crystal	symmetry	case	theory	remark	result
ordered Hf0.5Zr0.5O2	P-1	Sb(Hf), alloy with ordered site occupancies	DFT (r2SCAN)	-	nearest-neighbour Sb–O distance, charge state +1 1.98 Å; distance of the Sb atom from the lattice site, charge +1 0.08 Å
hafnon (HfSiO4)	-	Sb(Hf)	DD-RSH-CAM	-	nearest-neighbour Sb–O distance, charge state +1 2.04 Å; distance of the Sb atom from the lattice site, charge +1 0.00 Å; nearest-neighbour Sb–O distance, charge state -1 2.23 Å; distance of the Sb atom from the lattice site, charge -1 0.00 Å
rutile GeO2	P42/mnm	Sb(Ge)	DD-RSH-CAM	-	nearest-neighbour Sb–O distance, charge state +1 1.94 Å; distance of the Sb atom from the lattice site, charge +1 0.00 Å
B-Nb2O5	C2/c	Sb on Nb's site	DFT (r2SCAN)	this charge state isn't settled	nearest-neighbour Sb–O distance, charge state +2 1.89 Å; distance of the Sb atom from the lattice site, charge +2 0.16 Å; nearest-neighbour Sb–O distance, charge state +1 1.94 Å; distance of the Sb atom from the lattice site, charge +1 0.22 Å; nearest-neighbour Sb–O distance, charge state -2 2.00 Å; distance of the Sb atom from the lattice site, charge -2 0.07 Å
rhombohedral LaAlO3	R-3c	Sb on La's site	DFT (r2SCAN)	-	nearest-neighbour Sb–O distance, charge state +2 2.07 Å; distance of the Sb atom from the lattice site, charge +2 0.63 Å; nearest-neighbour Sb–O distance, charge state 0 2.22 Å; distance of the Sb atom from the lattice site, charge 0 0.51 Å
rhombohedral YOF	R-3m	Sb(Y)	hybrid DFT (HSE06)	-	nearest-neighbour Sb–O distance, charge state +2 1.90 Å; distance of the Sb atom from the lattice site, charge +2 0.24 Å; nearest-neighbour Sb–O distance, charge state 0 2.05 Å; distance of the Sb atom from the lattice site, charge 0 0.18 Å
anatase TiO2	I41/amd	Sb on Ti's site	DD-RSH-CAM	-	nearest-neighbour Sb–O distance, charge state +1 1.96 Å; distance of the Sb atom from the lattice site, charge +1 0.00 Å; nearest-neighbour Sb–O distance, charge state -1 2.11 Å; distance of the Sb atom from the lattice site, charge -1 0.00 Å
tetragonal PbTiO3	P4mm	Sb on Pb's site	hybrid DFT (HSE06)	this charge state isn't settled	nearest-neighbour Sb–O distance, charge state +3 2.02 Å; distance of the Sb atom from the lattice site, charge +3 0.39 Å; nearest-neighbour Sb–O distance, charge state +1 2.11 Å; distance of the Sb atom from the lattice site, charge +1 0.36 Å; nearest-neighbour Sb–O distance, charge state 0 2.09 Å; distance of the Sb atom from the lattice site, charge 0 0.39 Å